According to r2SCAN, NiGdC2 [Amm2] has a volume dependence of the magnetic moment, ∂ln m/∂ln V of 0.05 and a B of 153 GPa.

According to r2SCAN, Pd2Rh5Fe [I4/mmm] has a volume dependence of the magnetic moment, ∂ln m/∂ln V of 1.42 and a B of 232 GPa.

According to r2SCAN, Sc2FeAl8 [P4/mmm] has a volume dependence of the magnetic moment, ∂ln m/∂ln V of 2.38 and a B of 96.2 GPa.

According to r2SCAN, AuPd5 [C2/m] has a volume dependence of the magnetic moment, ∂ln m/∂ln V of 0.58 and a B of 178 GPa.

According to r2SCAN, ZrNbO4 [I41md] has a volume dependence of the magnetic moment, ∂ln m/∂ln V of 0.33 and a B of 221 GPa.

At the r2SCAN level, ZnCo [P4/mmm] shows a volume dependence of the magnetic moment, ∂ln m/∂ln V of 0.74 and a B of 152 GPa.

At the r2SCAN level, Pt6FeTa [P4/mmm] shows a volume dependence of the magnetic moment, ∂ln m/∂ln V of 0.28 and a B of 264 GPa.

According to r2SCAN, La6Sn2Si [Amm2] has a volume dependence of the magnetic moment, ∂ln m/∂ln V of 3.04 and a B of 48.7 GPa.

At the r2SCAN level, Cs2NaC2O6 [R-3m] shows a volume dependence of the magnetic moment, ∂ln m/∂ln V of 0.05 and a B of 22.7 GPa.

At the r2SCAN level, ZrSc3O [P4/mmm] shows a volume dependence of the magnetic moment, ∂ln m/∂ln V of 1.57 and a B of 83.4 GPa.

At the r2SCAN+rVV10 level, Ni5GaTe2 [I4/mmm] shows a volume dependence of the magnetic moment, ∂ln m/∂ln V of 3.48 and a B of 45.3 GPa.

At the r2SCAN level, Ag5Eu [P6/mmm] shows a volume dependence of the magnetic moment, ∂ln m/∂ln V of -0.03 and a B of 72.6 GPa.

At the r2SCAN level, Y7Ni2Te2 [Imm2] shows a volume dependence of the magnetic moment, ∂ln m/∂ln V of 1.32 and a B of 61.5 GPa.

At the r2SCAN level, Co4ScBaP4 [P4/mmm] shows a volume dependence of the magnetic moment, ∂ln m/∂ln V of 2.72 and a B of 110 GPa.

According to r2SCAN, Y2ScPd [P4/mmm] has a volume dependence of the magnetic moment, ∂ln m/∂ln V of 0.14 and a B of 60.6 GPa.

At the r2SCAN level, Bi2Ti2CaO [P4/mmm] shows a volume dependence of the magnetic moment, ∂ln m/∂ln V of 2.19 and a B of 68.4 GPa.

At the r2SCAN+U level, RhNiCaO4 [C2/c] shows a volume dependence of the magnetic moment, ∂ln m/∂ln V of 0.31 and a B of 110 GPa.

According to r2SCAN, Mn3Zr [R-3m] has a volume dependence of the magnetic moment, ∂ln m/∂ln V of 1.16 and a B of 80.1 GPa.

At the r2SCAN level, Rh4Ni2Sc2P [I4/mmm] shows a volume dependence of the magnetic moment, ∂ln m/∂ln V of 2.08 and a B of 188 GPa.

According to r2SCAN, NiTi6Sb2 [P-62m] has a volume dependence of the magnetic moment, ∂ln m/∂ln V of 7.85 and a B of 119 GPa.

At the r2SCAN level, AlFeB [Pmma] shows a volume dependence of the magnetic moment, ∂ln m/∂ln V of 3.50 and a B of 183 GPa.

According to r2SCAN, GeV4Se8 [I-4m2] has a volume dependence of the magnetic moment, ∂ln m/∂ln V of 0.31 and a B of 57.6 GPa.

At the r2SCAN level, Fe8NbTa3 [R3m] shows a volume dependence of the magnetic moment, ∂ln m/∂ln V of 1.26 and a B of 193 GPa.

According to r2SCAN, Al3Zr5Sc [P6_3/mcm] has a volume dependence of the magnetic moment, ∂ln m/∂ln V of 1.21 and a B of 101 GPa.